Computed values

SrNiCuSi in R3m, on the lattice of SrNiCuGa
functional: r²SCAN
resistivity at 300 K: 16.1 μΩ cm